Simulation summary

Formula & System & Theory & Remark & Arrhenius activation energy of the reaction from the adsorbed state (250 °C) [eV] & Log10 of the rate constant of the reaction from the adsorbed state in s⁻¹ (250 °C) & Log10 of the reverse rate constant in s⁻¹ (250 °C) & Log10 of the reaction probability per collision (250 °C) \\
\hline
amorphous SiO2 with 4.1 OH per nm² & reaction C8H11O2Si* + H2O → C8H12O3Si + H* at a full inhibitor layer of trimethoxy(phenyl)silane (bound by SiPh(OMe)3 + H* → SiC8H11O2* + CH4O; 2.1 per nm²), 1.45 nm² cell, gas at 10 Pa & transition-state theory on HSE06-D3(BJ)//r2SCAN+rVV10 & r2SCAN+rVV10 missed its lab check on layers' densities and losses; a higher saddle may lie on the way; one patch of a glass that a learned potential made; the slab has a lower form & 1.60 & -3.4 & 1.9 & -14.8 \\
wurtzite CoO(0001) with 5.7 bridging OH per nm² (a model of cobalt's native oxide), carrying the product of O-H* + RuCpEt(CO)2 → O-RuEt(CO)2* + CpH & reaction RuEt(CO)2* + H2 → RuH(CO)2* + C2H6, in-plane cell area 1.40 nm², pressure of the gas 10 Pa & transition-state theory on optB88-vdW//r2SCAN+rVV10 & not checked against measurements; a higher saddle may lie on the way; this method nearly closes the oxide's gap & 0.97 & 1.2 & -4.3 & -11.9 \\